First-principles data

hexagonal tantalum disilicide [P6<sub>2</sub>22], Co<sub>Ta</sub> defect by RPBE on r2SCAN geometries (remark: not checked against measurements) => Co impurity formation energy, referenced to bulk Co and bulk Ta 1.87 eV
cubic tantalum [Im-3m], isolated 1.81 nm thick (111) slab, d = 19 ML, current parallel to [1-21], T = 300 K by PBEsol on rescaled r2SCAN geometries (remark: not checked against measurements; functionals differ widely on its moments) => Sharvin conductance per width G<sub>Sh</sub>/W at a Fermi-level offset of -0.2 eV 17.3 G₀/nm, Sharvin conductance per width G<sub>Sh</sub>/W at a Fermi-level offset of -0.1 eV 16.7 G₀/nm, Sharvin conductance per width G<sub>Sh</sub>/W at a Fermi-level offset of +0.1 eV 15.4 G₀/nm, Sharvin conductance per width G<sub>Sh</sub>/W at a Fermi-level offset of +0.2 eV 14.5 G₀/nm
the reaction MoO2Br2* → MoO2Br* + Br* on Mo(110) precovered with 6.2 O per nm², 1.12 nm² cell by RPBE//rev-vdW-DF2 (remark: the layer rearranges into a higher form than its reference, and a lower one may exist; it may split as it lands) => forward activation barrier from the adsorbed reactant 0.35 eV
amorphous In-Ga-Zn oxide (In:Ga:Zn = 1:1:4), O atom (neighbours Ga at 1.87 Å (which has 4 O), Zn at 1.97 Å (3 O), Zn at 2.02 Å (4 O), Zn at 2.10 Å (5 O); 2.85 Å from the defect) at an O vacancy (charge +1; the missing O was bonded to 1 In and 3 Zn; nearest metals Zn at 1.7 Å, Zn at 1.9 Å, In at 2.1 Å, Zn at 2.5 Å and Ga at 3.6 Å) by r2SCAN (remark: a learned potential made the glass; it may ionize in a larger cell; this form is never the stable one in HSE06) => s-orbital spin population in the atom's PAW sphere 0.005 electrons, p-orbital spin population in the atom's PAW sphere 0.041 electrons
glassy HfAl<sub>2</sub>O<sub>5</sub>, reaction Al-O + H2O → Al-OH + H-O of one molecule with one Al-O bond, one reaction site chosen for a low transition state: 1.71 Å bond, attacked Al 4-fold coordinated by O, leaving O linked to 2 Al and 1 Hf, making angles of 123° and 128° with the bond by rev-vdW-DF2 on r2SCAN+rVV10 geometries (remark: the same calculation in r2SCAN+rVV10 missed its lab check on reaction energies; a learned potential made the glass; other bonds change too; the search is unsure in glasses with a metal; the attacked bond doesn't fully break) => energy of the product minus that of the free molecule plus the empty glass 0.17 eV
low-density a-InGaZnO<sub>4</sub> (ρ = 5.53 g/cm³), Ga atom (with a share of the trapped electrons; neighbours O at 1.87, 1.92 and 1.93 Å; nearest metal Zn at 2.34 Å; 3.14 Å from the defect) at interstitial H (charge -1; as a hydroxyl; nearest metals In at 2.5 Å, Ga at 2.6 Å, In at 2.8 Å, In at 2.8 Å and Zn at 2.9 Å) by r2SCAN (remark: not checked against measurements; a learned potential made the glass; it may ionize in a larger cell; metals trap two of the electrons, and in HSE06 such forms are almost never as stable as charge +1; without the cell's charged background, about 0.2 eV higher per unit of positive charge; with the core hole its sign may differ) => Ga 1s XPS binding energy shift (initial-state approximation) referenced to the mean of all Ga sites in the defect-free film -0.23 eV, initial-state Ga 1s core-level shift (CLS) from the same atom's binding energy in the pristine structure -0.40 eV
gaseous RuH2(PF3)2, name: dihydridobis(trifluorophosphine)ruthenium by ωB97M-V//ωB97X-D3(BJ) => 2S+1 (ground state) 1
amorphous In-Ga-Zn oxide (In:Ga:Zn = 2:2:1), O atom (bonded to 3 In and 1 Ga at 1.90 to 2.29 Å), defect-free, quenched sample 3 by LAK on r2SCAN geometries (remark: such values missed their lab check; a learned potential made the glass) => C_Q (e²qQ/h) of ¹⁷O -1.35 MHz